Computed values

La5In2Ge (space group Pbam) / r2SCAN meta-GGA / hyperbolic spectral bandwidth Δ(ħω): 0.00 eV / average interband ε₂ between 800 and 2500 nm: 39
CuSnTe2 (space group P2/m), 119Sn Mössbauer spectrum / r2SCAN+rVV10 / average isomer shift relative to CaSnO3 or SnO2: 2.87 mm/s
Cr5Ni5Rh2 (space group C2/m) / r2SCAN meta-GGA / shortest Cr–Cr distance: 2.51 angstrom / shortest Ni–Ni distance: 2.53 angstrom / shortest Cr–Rh distance: 2.54 angstrom / shortest Ni–Rh distance: 2.56 angstrom
dissakisite CaLaMgAl2Si3O13H / r2SCAN meta-GGA / average QTAIM charge of Ca: 1.65 e / average QTAIM charge of La: 2.26 e / average QTAIM charge of Mg: 1.77 e / average QTAIM charge of Al: 2.60 e / average QTAIM charge of H: 0.63 e / average QTAIM charge of Si: 3.32 e